Calculated properties

Compound  Symmetry  System  expt.  Method  Remark  Result
AgRh7  R-3m  -  -  SevenNet-l3i5 (machine-learned potential)  -  elastic constant C44 42.81 GPa; Poisson's ratio (Hill average) 0.356; longitudinal speed of sound in a polycrystal 5.068 km/s; transverse speed of sound in a polycrystal 2.396 km/s; elastic Debye temperature 327.7 K
NbCoNiAl  F$\bar{4}$3m  -  -  revTPSS  doubtful: the cell isn't fully relaxed  magnetic moment 0.30 μB per atom
Ca$_3$Cd$_2$Ge$_4$  C2/m  lattice parameters set to Ca$_3$In$_2$Ge$_4$ values  -  DFT-r2SCAN  -  mean distance to the nearest neighbour 2.822 Å; mean distance from the Cd site to its 4 nearest neighbours 2.812 Å
rosiaite-type PbSb$_2$O$_6$  -  ε_[1$\bar{1}$00] = -0.75%, uniaxial  -  SevenNet-l3i5 (machine-learned potential)  -  energy relative to the unstrained cell 0.369 meV/atom; uniaxial stress, positive in tension -1.028 GPa
C16H11BrO  P21/c  at 3 GPa  -  HSE06+D3  -  longest distance from Br to its first shell of neighbours 1.913 Å; change in volume -15.05 %
Fe$_5$CoPd$_6$  Immm  -  -  GAM  -  magnetic moment 1.64 μB per atom
NbCo$_3$  R$\bar{3}$m  -  -  BEEF-vdW  -  density of states within about 0.4 eV of the Fermi level 1.084 states/eV per atom
beta-NiAl  -  -  bulk modulus = 166 GPa  DFT-PBEsol  -  bulk modulus 173 GPa
Pt$_2$AsN$_3$  P2$_1$  -  -  vdW-DF3-opt2  -  density of states within about 0.4 eV of the Fermi level 0.081 states/eV per atom
Ce$_2$O$_2$Cl$_5$  Cmmm  -2.25% equibiaxial strain in (010)  -  DFT-PBEsol  -  volume 25.3 Å³ per atom
CoCuO$_4$  I4$_1$md  -  -  PBEsol+SOC  -  density of states within about 0.4 eV of the Fermi level 0.696 states/eV per atom; largest spin moment on one atom 0.889 μB; largest orbital moment on one atom, in size 0.028 μB
Mg$_2$GdAu  I4/mmm  -  -  DFT-r2SCAN  -  longitudinal speed of sound in a polycrystal 3.566 km/s; transverse speed of sound in a polycrystal 1.864 km/s; elastic Debye temperature 226.0 K